[PBEsol] tetragonal WRh6Sn (space group P4/mmm), molybdenum substituting for tungsten, site fraction 1/4: density of states within about 0.4 eV of the Fermi level = 0.692 states/eV per atom
[HSE06] AuBe5-type UPt5, gold substituting for platinum (6-fold site), with 5% gold: density of states within about 0.4 eV of the Fermi level = 0.390 states/eV per atom, spin polarisation near the Fermi level = 13.78 %, net spin moment of the cell = 5.518 μB, largest spin moment on one atom = 1.950 μB
[WC] cubic Ti3AuH3 (space group Pm-3n), bismuth substituting for titanium, site fraction 1/12: density of states within about 0.4 eV of the Fermi level = 0.610 states/eV per atom
[LDA] cubic TiFeNiAl (space group F-43m), neutral vacancy on the titanium sublattice, 32-atom host supercell: density of states within about 0.4 eV of the Fermi level = 0.786 states/eV per atom, spin polarisation near the Fermi level = 0.22 %, net spin moment of the cell = 2.299 μB, largest spin moment on one atom = 0.434 μB
[r2SCAN] trigonal ordered Hf0.25Zr0.75Se1.5Te0.5 (space group P3m1), neutral interstitial tellurium, 36-atom host supercell: density of states within about 0.4 eV of the Fermi level = 0.264 states/eV per atom
[PBEsol] trigonal TaWMo2N4 (space group P-3m1), neutral interstitial hydrogen, 32-atom host supercell: density of states within about 0.4 eV of the Fermi level = 0.352 states/eV per atom
[LDA] rhombohedral Pb2CGe (space group R3m), nitrogen substituting for carbon, with 25% nitrogen: density of states within about 0.4 eV of the Fermi level = 0.259 states/eV per atom
[PBEsol] rhombohedral Zr2Al2Si2C5 (space group R-3m): density of states within about 0.4 eV of the Fermi level = 0.143 states/eV per atom